First-principles data

formula; system; functional; remark; result
bare Ru(0001); "reaction [C2H3O2]* + HfCp2Cl2 → Cl* + [C2H3O2]Hf(C5H5)2Cl* (HfCp2Cl2 = dichlorobis(cyclopentadienyl)hafnium) at a full inhibitor layer of acetic acid (bound by AcOH → C2H3O2* + ½ H2; 7.6 per nm²), 1.57 nm² cell"; rev-vdW-DF2//r2SCAN+rVV10; "not checked against measurements; from a constrained structure, not a true saddle"; "apparent barrier (transition state vs. separated reactants) 3.59 eV; E_a from the adsorbed state 3.98 eV"
amorphous ternary oxide containing indium and gallium in a mole ratio of 1 to 1; O atom (bonded to 1 In and 2 Ga at 1.83 to 2.27 Å), non-defective cell, melt-quench realization 2; HSE06 on r2SCAN geometries; "such values missed their lab check; a learned potential made the glass"; C_Q(¹⁷O) 4.35 MHz
a free-standing (100) film of 5 cation layers cut from rutile (P42/mnm) TiO2; bare; HSE06 on r2SCAN+rVV10 geometries; not checked against measurements; "E_surf (mean of both faces) 0.80 J/m2; magnitude of the vacuum-level offset between the two faces 0.00 eV"
dissociation of adsorbed SiH₂F into adsorbed SiHF and an adsorbed H atom on Si-terminated IrSi(011) (axes b < a < c); -; rev-vdW-DF2; not checked against measurements; reaction energy at infinite separation of the adsorbed species -0.31 eV
gas-phase dissociation WEtCl5 → WCl5 + C2H5; -; B2GP-PLYP-D3(BJ)//ωB97X-D3(BJ); not checked against measurements; bond dissociation energy at 0 K 1.09 eV
F_O in amorphous In-Ga-Zn-O (In:Ga:Zn = 5:1:3); on a fourfold-coordinated O site with Zn (1.91, 1.98 Å) and In (2.29, 2.50 Å) neighbors in the defect-free host; DD-PBE0; "a learned potential made the glass; not checked against measurements; one site in one model; includes a lasting rearrangement of the glass"; "ΔE for filling V_O with ½F₂ (q = 0 → +1, E_F = E_CBM, negative if favorable) -5.28 eV; ΔE for filling V_O with ½F₂ (q = +2 → +1, E_F = E_CBM, negative if favorable) -4.71 eV"
unsupported (001) nanosheet comprising 8 cationic layers of orthorhombic Pca21-HfO₂; polar axis along c, 1×2 supercell, 1 O²⁻ transferred from the negative to the positive surface per 52 Å²; r2SCAN+rVV10; not checked against measurements; "mean QTAIM charge of the cations in cation plane 7 from the surface at the positive end of the polarization 2.66 e; mean QTAIM charge of the cations in cation plane 8 from the surface at the positive end of the polarization 2.58 e"
non-crystalline InGaZnO₄; "Zn atom (neighbours O at 1.98, 2.00 and 2.01 Å; H at 1.65 Å; nearest metal Zn at 2.66 Å; 1.65 Å from the defect) at an O vacancy holding one H (charge +1; as H on metal; the missing O was bonded to 1 Ga and 3 Zn; nearest metals Zn at 1.8 Å, Zn at 1.9 Å, Zn at 2.6 Å, Ga at 3.0 Å and In at 3.4 Å)"; LAK on r2SCAN geometries; "such values missed their lab check; a learned potential made the glass"; "zinc-67 quadrupolar coupling C_Q -14.2 MHz; η (EFG) 0.38"